Within r²SCAN, K2CaCr2O8·2H2O in P-1 is found to have a r2SCAN gap without the coupling of 3.32 eV.
C17H13NO4Ti in P21 was studied in r²SCAN, where its r2SCAN gap without the coupling equals 2.83 eV.
Within r²SCAN, triclinic C<sub>17</sub>H<sub>13</sub>NO<sub>5</sub> in P-1 is found to have a r2SCAN gap without the coupling of 2.16 eV.
triclinic Li<sub>4</sub>HP<sub>5</sub>O<sub>15</sub> in P-1 was studied in r²SCAN, where its r2SCAN gap without the coupling equals 6.77 eV.
LiNO₂·H₂O in P2₁/c, monoclinic was studied in r²SCAN, where its r2SCAN gap without the coupling equals 3.24 eV.
Within r²SCAN, orthorhombic PdCs<sub>2</sub>Br<sub>2</sub>Cl<sub>2</sub> in Cmmm is found to have a r2SCAN gap without the coupling of 1.73 eV.
Within r²SCAN, Y2Ge2O7 in C2/m is found to have a r2SCAN gap without the coupling of 4.77 eV.
Within r²SCAN, C11H20Cl2GeN2 in Cc is found to have a r2SCAN gap without the coupling of 3.80 eV.